When trigonal LiHf2N3 (P-3m1) is calculated with DFT (PBEsol), the n∞ (orientational average) is 2.868 and the ne − no is -0.667.
When tetragonal RbNaCdSe2 (I-4m2) is calculated with RS-DDH, the calculated lowest direct bandgap is 2.295 eV.
When orthorhombic Cu3SbTe2S2 (Cmm2) is calculated with r2SCAN meta-GGA, the cell volume per atom is 23.5 Å³/atom.
We ran DFT-LDA on trigonal Mo3Cu2Al3 (P3m1) (on the lattice of Ta3Cu2Al3) and found that its mean density of states in a window of roughly ±0.2 eV centred on EF is 0.713 states/eV per atom.
When tetragonal BaCu2BP (I4mm) is calculated with OFR2, the cell volume per atom is 17.3 Å³/atom.
When orthorhombic RuB2 (Pmmn) (+2.25% shear strain between [001] and [100]) is calculated with r2SCAN meta-GGA (remark: without LO-TO splitting), the highest phonon wavenumber at q = 0 (without LO–TO splitting) is 832 cm⁻¹.
We ran DFT (PBEsol) on rhombohedral Ba3In4O9 (R3) (remark: without LO-TO splitting) and found that its highest phonon wavenumber at q = 0 (without LO–TO splitting) is 645 cm⁻¹.
When tetragonal Rb2AgF5 (P4/mmm) is calculated with DFT (PBEsol), the elastic modulus C33 is 48.82 GPa, the elastic modulus C44 is 5.41 GPa, the ν (Hill average) is 0.338, the longitudinal sound velocity vl (polycrystalline) is 2.681 km s⁻¹, the transverse sound velocity vt of the polycrystalline aggregate is 1.327 km s⁻¹ and the Debye temperature from elastic constants is 164.4 K.
We ran MACE-MPA-0 (machine-learned potential) on rhombohedral CsLi2RhCl6 (R-3) and found that its bulk modulus B0 is 17 GPa.
We ran r2SCAN meta-GGA on trigonal Cs2RbBr3 (P-3m1) and found that its cell volume per atom is 46.4 Å³/atom.
When trigonal ZrHf2SSe5 (P3m1) (-1% uniaxial strain along [11-20]) is calculated with HSE06 hybrid DFT, the calculated lowest direct bandgap is 1.579 eV.
We ran r2SCAN meta-GGA on hexagonal ZrPtGa (P6_3/mmc) (+1.5% uniaxial strain along [11-20]) and found that its cell volume per atom is 17.3 Å³/atom.